DFT results

When the post-reactive complex for MoOF4 + Si(CH3)(OSiH3)3 → MoO(CH3)F3 + SiF(OSiH3)3 (gas phase) (singlet; second reactant: a molecular model of a methyl; surface modeled: a low-k organosilicate) is calculated with ωB97X-D3(BJ), the scissile Mo–F bond distance is 2.61 Å, the Mayer bond order for the molybdenum–fluorine bond that undergoes cleavage in the reaction is 0.12, the scissile Si–C bond distance is 4.53 Å, the Mayer bond order for the silicon–carbon bond that undergoes cleavage in the reaction is 0.00, the separation of the molybdenum and carbon atoms between which the reaction forms a bond is 2.12 Å and the Mo-C Mayer bond order (bond formed by the reaction) is 1.11.
When the reactant complex (RC) for the ligand-exchange reaction MoOF4 + AlH(CH3)2 → MoH(O)F3 + Al(CH3)2F in the gas phase (multiplicity: singlet) is calculated with ωB97X-V, the scissile Mo–F bond distance is 2.01 Å, the Mayer bond order for the molybdenum–fluorine bond that undergoes cleavage in the reaction is 0.45, the scissile Al–H bond distance is 1.58 Å, the Mayer bond order for the aluminum–hydrogen bond that undergoes cleavage in the reaction is 0.95, the separation of the molybdenum and hydrogen atoms between which the reaction forms a bond is 3.99 Å and the Mo-H Mayer bond order (bond formed by the reaction) is 0.00.
We ran ωB97X-D3(BJ) on the activated complex in the gas-phase reaction between MoOF4 and C6H5OH yielding MoO(OC6H5)F3 and HF (singlet path; second reactant: a molecular model of a phenolic hydroxyl; surface modeled: an oxidised carbon mask, or a resist) and found that its breaking Mo–F bond length is 2.20 Å, its Mo-F Mayer bond order (breaking bond) is 0.42, its breaking H–O bond length is 1.18 Å, its H-O Mayer bond order (breaking bond) is 0.49, its r_Mo–O (forming bond) is 2.06 Å and its MBO of the forming Mo–O bond is 0.62.
When the transition state of the gas-phase reaction MoOF4 + SiH(OSiH3)3 → MoO(Si(OSiH3)3)F3 + HF (singlet path; second reactant: a molecular model of a hydride; surface modeled: silica) is calculated with ωB97X-D3(BJ) (remark: another of the model's groups binds in the highest saddle, which may lie too low), the breaking Mo–F bond length is 2.14 Å, the Mo-F Mayer bond order (breaking bond) is 0.49, the breaking H–Si bond length is 1.80 Å, the H-Si Mayer bond order (breaking bond) is 0.31, the r_Mo–Si (forming bond) is 2.63 Å and the MBO of the forming Mo–Si bond is 0.63.
We ran ωB97X-D3(BJ) on the activated complex in the gas-phase protolytic reaction between MoF6 and HCl that yields MoClF5 and HF (via the spin-singlet route) and found that its breaking Mo–F bond length is 2.07 Å, its Mo-F Mayer bond order (breaking bond) is 0.55, its breaking H–Cl bond length is 1.46 Å, its H-Cl Mayer bond order (breaking bond) is 0.59, its r_Mo–Cl (forming bond) is 2.64 Å and its MBO of the forming Mo–Cl bond is 0.68.
We ran ωB97X-D3(BJ) on the transition state of the gas-phase reaction MoF6 + cyclo[NHSiH2NHSiH2] → Mo(cyclo[NSiH2NHSiH2])F5 + HF (singlet path; second reactant: a molecular model of a silazane ring of two Si; surface modeled: silicon nitride) and found that its breaking Mo–F bond length is 2.32 Å, its Mo-F Mayer bond order (breaking bond) is 0.46, its breaking H–N bond length is 1.39 Å, its H-N Mayer bond order (breaking bond) is 0.25, its r_Mo–N (forming bond) is 2.03 Å and its MBO of the forming Mo–N bond is 0.87.
When the gas-phase ligand exchange MoF5 + BH3 → MoHF4 + BH2F is calculated with ωB97X-D3(BJ), the distance between the Mo and F atoms of the reacting bond in the first reactant is 1.81 Å, the Mayer's bond order for the reacting molybdenum-fluorine bond in the first-listed reactant is 0.96, the Hirshfeld charge of Mo in the first reactant is 1.08 e, the second reactant's reacting B–H bond length is 1.20 Å, the Mayer bond order (MBO) of the reactive B–H bond in the second reactant is 0.98 and the q_Hirshfeld(B) in reactant 2 is 0.18 e.
When the transition state of the gas-phase reaction MoOF4 + B(OH)(OSiH3)2 → MoO(OB(OSiH3)2)F3 + HF (singlet path; second reactant: a molecular model of boron's hydroxyl; surface modeled: silica) is calculated with ωB97X-D3(BJ), the breaking Mo–F bond length is 2.18 Å, the Mo-F Mayer bond order (breaking bond) is 0.43, the breaking H–O bond length is 1.16 Å, the H-O Mayer bond order (breaking bond) is 0.50, the r_Mo–O (forming bond) is 2.07 Å and the MBO of the forming Mo–O bond is 0.55.